ScRh3C (space group Pm-3m), r2SCAN structure; r2SCAN + Boltzmann transport with a constant mean free path (remark: this method missed its lab check; its Fermi surface is small, so slight doping could change this greatly; the bands' parts of the mean Hall coefficient nearly cancel, so unequal scattering could change even its sign); ordinary R_H at 295 K (low-field limit, negative if electron-like) 6.73 ×10⁻¹⁰ m³/C
reaction Mo(Cp)* + O* → Mo(cyclo[CCHCHCHCH])* + OH* on Mo(111); RPBE//rev-vdW-DF2 (remark: this method puts whole depositions too far uphill); reaction energy for separately adsorbed reactants and products 1.07 eV
rutile MgF2 (space group P42/mnm), As on F's site; HSE06 (remark: the host's gap may be too narrow); (3+/2+) defect level above the top of the valence band 3.34 eV; (3+/2+) defect level below the bottom of the conduction band 6.13 eV; (2+/+) defect level above the top of the valence band 4.81 eV; (2+/+) defect level below the bottom of the conduction band 4.65 eV; (+/0) defect level above the top of the valence band 5.41 eV; (+/0) defect level below the bottom of the conduction band 4.06 eV
amorphous mixed oxide of indium, gallium and zinc in the atomic proportions 2:1:1, O atom (bonded to 2 In, 1 Ga and 1 Zn at 1.82 to 2.26 Å), melt-quench model no. 4, without defects; HSE06 on r2SCAN geometries (remark: such values missed their lab check; a learned potential made the glass); ¹⁷O quadrupole coupling constant (C_Q) 4.64 MHz
polar orthorhombic hafnia (space group Pca21), O self-interstitial adjacent to an O self-interstitial, lowest-energy configuration for each charge state; HSE06 (remark: not checked against measurements); lowest eigenvalue of the elastic dipole tensor in charge state 0 (positive for lattice expansion) 12.7 eV; second-largest principal component of the elastic dipole tensor for charge state 0 (positive if the defect expands the lattice) 13.2 eV; largest principal value of the elastic dipole tensor in charge state 0 (positive for lattice expansion) 27.2 eV
the aqueous cleavage of the Si-N bond of SiF3-NHSiH3 (a cluster model of silicon nitride) by HF with H3PO4, 3 further explicit waters, etchant at 1 mol/L, its parts already together, associative path; r2SCAN-D4/SMD//B3LYP-D4 (remark: this method missed its lab check); G_rel of the reactant complex (RC) at 25 °C, with the infinitely separated reactants set to zero 22.7 kJ/mol; ΔG at 25 °C from the separated reactants to the first transition state (Si–F bond formation with hydrogen transfer) 22.7 kJ/mol; Gibbs free energy at 25 °C of adduct intermediate Int1 referenced to the infinitely separated reactants -3.0 kJ/mol; G(TS2) − G(separated reactants) for H transfer at 25 °C -5.8 kJ/mol; relative Gibbs energy of the adduct INT2 (25 °C, separated reactants as zero) -22.4 kJ/mol; Gibbs energy ΔG of transition state 3 (silicon–oxygen bond formation) at 25 °C with respect to the reactants at infinite separation -16.0 kJ/mol
α-In2Se3 homobilayer in the AbBcA BaCcB configuration with both tetrahedrally coordinated sides at the outer surfaces, stacking read from the bottom up, capitals denote anions, perpendicular displacement field D/ε0, positive from bottom to top, ions clamped; LDA (remark: not checked against measurements); α_⊥/(ε_0A) (electronic polarizability normalized by area A, slope of potential step vs. field) 17.19 Å
potassium–thallium neutral-atom pair in isolation, lowest potential curve found, separated-atom asymptote set to zero; scalar-relativistic PBE0 (remark: not checked against measurements; lacks spin-orbit coupling, which matters here); interatomic potential energy U(r) at r = 2.8 Å -0.013 eV; interatomic potential energy U(r) at r = 3 Å -0.307 eV
the aqueous cleavage of the Ge-O bond of GeCl2(OH)-OGeH3 (a cluster model of GeO2) by HCl, 3 further explicit waters, etchant at 1 mol/L, its parts already together, associative path; ωB97M-V/SMD//B3LYP-D4 (remark: this method missed its lab check; in ωB97M-V/SMD it lies below a neighboring minimum, so is no barrier from that side); G(TS2) − G(separated reactants) for H transfer at 25 °C 26.3 kJ/mol
amorphous mixed oxide of indium, gallium and zinc in the atomic proportions 1:1:4, O atom (bonded to 1 In, 1 Ga and 2 Zn; 3.22 Å from the defect) at interstitial H (charge -1; as H on metal; nearest metals Zn at 1.7 Å, In at 1.8 Å, Zn at 2.6 Å, Ga at 3.2 Å and Zn at 3.2 Å); r²SCAN (remark: such values missed their lab check; a learned potential made the glass; usually not the lowest form at this charge); ¹⁷O quadrupole coupling constant (C_Q) -2.96 MHz; electric field gradient asymmetry parameter 0.29
elementary step Rh(CH3CH(CH2)CH3)(CO)2* + H* → Rh(CO)2* + CH3CH(CH3)CH3* over RhAl(110) with mixed Al/Rh termination; rev-vdW-DF2 (remark: this method puts whole depositions too far uphill); reaction energy for separately adsorbed reactants and products -0.64 eV
manganese–lutetium neutral-atom pair in isolation, vs. E_cm, classical scattering on the repulsive part of V(r), lowest state found; scalar-relativistic r2SCAN (remark: not checked against measurements); σ_m at 100 eV 3.78 Å²; σ_m at 300 eV 2.50 Å²; σ_m at 1000 eV 1.47 Å²; σ_m at 3000 eV 0.813 Å²
gaseous AlH(SH), name: hydrido(sulfanyl)aluminium; ωB97M-V//ωB97X-D3(BJ); Al 3p character of the vertically ionized orbital 39 %; Al 3s character of the vertically ionized orbital 31 %; S 3p character of the vertically ionized orbital 13 %; H 1s character of the vertically ionized orbital 10 %; fraction of the orbital vacated by vertical ionization not spanned by the occupied free-atom shells 7 %; RMS radius of the orbital vacated by vertical ionization 1.9 Å
F at the coincidence interface of Ir(111) with bcc Ta(110), one solute atom per 0.77 nm², with Ta strained 0.8% and -1.3% to fit a 6:5 surface-cell match at 19.5° rotation; PBEsol (remark: not checked against measurements; an idealized interface, with no sites tried inside the Ta); min E_seg vs. substitutional solute in bulk Ir (E_seg < 0: segregation favored) -3.43 eV
clean Cu(111), surface Cu atom (bonded to 9 Cu, and to Cl of the adsorbate; level with the adsorbate-free surface's top heavy atom; one of 3 alike) beside the adsorbed product of the step SiH2Cl2 → SiH2Cl* + Cl*, coverage 1.14 × 10¹⁴ cm⁻²; r2SCAN+rVV10 (remark: the product may have lower forms); shortest Cu–Cu bond length 2.48 Å; max. Cu-Cu bond distance 2.61 Å; Cu(surface)-Cl(adsorbate) bond distance 2.37 Å
Pca2_1 Hf0.5Zr0.5O2 (101) slab in vacuum (8 cation layers), both faces modified, each with 3 × (2 F replacing one O) per 37 Å² cell, Hf and Zr occupying alternate planes, polar along c; r2SCAN+rVV10 (remark: not checked against measurements); mean bond length of F bound to 1 cation (at the polarization's positive face) 1.88 Å; mean Bader charge of F bound to 1 cation (at the polarization's positive face) -0.66 e; mean cation–F bond length for 2-coordinate F on the positively polarized surface 2.16 Å; mean Bader partial charge on fluorine atoms bridging 2 cations at the face toward which the polarization points -0.76 e; mean cation–F bond length for 3-coordinate F on the positively polarized surface 2.26 Å; mean Bader partial charge on fluorine atoms bridging 3 cations at the face toward which the polarization points -0.78 e
InGaZnO4 (R3m) with Y on 25% of the Zn sites (3.1×10²¹ cm⁻³), crystal with Ga and Zn in separate layers, periodic array of neutral dopants, at the undoped r2SCAN lattice, no spin-orbit coupling; LAK on r2SCAN geometries (remark: not checked against measurements); Fermi level relative to the conduction band minimum in the rigid-band model of the undoped host with the same number of electrons 1.952 eV; rigid-band density of states at the Fermi level of the undoped host at the same electron concentration 3.4e+21 per eV per cm³
crystalline Si3Ge (P-4m2) with 7.5×10²⁰ cm⁻³ of Bi impurities at 6.25% Ge-site occupancy, ordered alloy supercell, periodic charge-neutral doping, pristine r2SCAN lattice constants, SOC not included; r²SCAN (remark: not checked against measurements); energy of the conduction valley at 0.33 of the way from Γ to Z relative to the band edge (undoped host) 0.189 eV; change on doping in the energy of the conduction valley at 0.33 of the way from Γ to Z relative to the band edge 0.111 eV
reaction Ta(N(CH3)2)(NH2)* → Ta(N(CH3)2)* + NH2* on N-terminated ε-TaN(10-11); optB88-vdW//rev-vdW-DF2 (remark: the same calculation in rev-vdW-DF2 missed its lab check); activation energy (E_a) relative to the adsorbed reactant state 0.81 eV
substitutional fluorine impurity (F_O) in amorphous In-Ga-Zn-O of composition In:Ga:Zn = 2:1:2, mean value over the sites; DD-PBE0 (remark: a learned potential made the glass; not checked against measurements; the sites that gave a value needn't be typical); reaction energy E_r for occupying the vacant O site from ½F2 (charge state going from 0 to +1, electron chemical potential at the CBM, negative if downhill) -4.16 eV
O2 adsorbate on Ir(111) precovered with ethylcyclopentadienyl at an areal density of 1.9 nm⁻², lateral cell area: 1.61 nm²; rev-vdW-DF2 (remark: this method missed its lab check on clean surfaces); adsorption energy, with more negative values meaning stronger binding -1.69 eV
α-quartz SiO2(0001) with 9.7 geminal silanols per nm², after replacing 0.7 OH per nm² by Cl, 1.44 nm² cell; r2SCAN+rVV10; n_bb,broken per simulation cell 0.0
Pt2Si (space group I4/mmm), interstitial Si, in an open site, not as a dumbbell, lowest such form found; r2SCAN + dilute-defect thermodynamics with r2SCAN vibrations (remark: not checked against measurements); log10 of the equilibrium defect site fraction (per lattice site) at 400 °C, on-stoichiometry -21.3; log10 of the equilibrium defect concentration per lattice site at 400 °C with 0.2 at.% excess Pt -28.1; log10 of the equilibrium defect concentration per lattice site at 400 °C with 0.2 at.% excess Si -9.3
the reaction NbH3(cyclo[CCHCHCHCH])(Cp)* → NbH3(Cp)* + cyclo[CCHCHCHCH]* on Si-terminated NbSi2(10-12); harmonic transition-state theory on optB88-vdW//rev-vdW-DF2 (remark: the same calculation in rev-vdW-DF2 missed its lab check on barriers; the surface itself rearranges); log10 of the reverse rate constant in s⁻¹ at 300 °C, per site at unit coverages -4.5
MoOCl2 adsorbate on Mo3Si(110), Si-terminated; RPBE//rev-vdW-DF2 (remark: the same calculation in rev-vdW-DF2 missed its lab check; some starts fell apart, so it may be short-lived); adsorption energy, with more negative values meaning stronger binding -2.23 eV; formation energy w.r.t. Mo(s) + HCl(g) + H2O(g) + H2(g) -1.66 eV
4H-silicon carbide, Pd atom occupying a Si lattice site, h configuration on the Si sublattice, M(q = +1) = 1 μ_B, M(q = 0) = 2 μ_B; HISS (remark: from an extrapolated curve; such barriers missed their lab check, and real ones can be far lower); classical activation energy for hole capture at charge 0, from the CC diagram 0.54 eV
NH2 on GaN(0001) with 75% of top Ga sites capped by OH and 25% by H2O, adsorbed as the whole molecule, 0.95 per square nanometre; r2SCAN+rVV10 (remark: the slab has an unscreened polarization field; the surface is metastable, as it has a lower form); minimum H-bond length, surface O-H···N (H···acceptor distance) 1.73 Å; largest change in N–H bond distance upon adsorption -0.005 Å
bare Ru(0001), reaction NMe3 → C3H8N* + H* (by C-H scission; NMe3 = trimethylamine), 1.01 nm² cell; r2SCAN+rVV10 (remark: not checked against measurements); reaction energy before product desorption, relative to the separated reactants, with the surface annealed -1.97 eV
Si0.5Ge0.5(100)(2×1) with one Cl per dimer atom, etch step Cl2(g) → Cl (held as an anion, near the surface but with no covalent bond to it) + Cl (on the site's own Si and its neighbour Ge), with the surface's Si-Ge (the named bond) parted (the first reaction of Cl2 near the Si-Ge dimer bond of (*Ge)(*GeCl)(*Si)SiCl), A = 1.22 nm² per surface cell; RPBE//r2SCAN+rVV10 (remark: r2SCAN+rVV10 missed its lab check on barriers; another bond may react more easily; one random arrangement of the alloy); intrinsic activation energy (relative to the adsorbed reactant) 0.99 eV; E_TS − E_separated reactants 1.11 eV; activation barrier in the reverse direction 0.41 eV; overall barrier (largest rise from any state to a later one) 1.11 eV
4H-SiC (P63mc) doped with 3.8×10²⁰ cm⁻³ As (0.781% of the Si sublattice), periodic neutral impurity centers of 3m symmetry, pseudo-cubic site with a first shell of 4 C, pristine r2SCAN lattice vectors, non-SOC calculation; LAK on r2SCAN geometries (remark: the same calculation in HSE06 missed its lab check; another form is close in energy, and other methods may prefer it; the Fermi level is uncertain); Fermi level position above the VBM 3.176 eV
layered hexagonal (held flat) AlN with Zn on 16.7% of the cation sites and Ta on 8.33% of the cation sites, stress-free, one quasi-random Al36Zn8Ta4N48 cell; LDA (remark: not checked against measurements); a 3.324 Å; lattice parameter c 4.213 Å
silicon-alloyed rutile TiO2 containing 1 Si in place of Ti per 8 formula units, (001) thin film, 0% in-plane biaxial strain, C2/m structure, parent rutile axes a ≤ b; PBEsol on r2SCAN+rVV10 geometries (remark: this method missed its lab check); electronic contribution to the permittivity along a 6.72; relative permittivity at optical frequencies for E ∥ b 6.72; high-frequency dielectric constant along c 8.04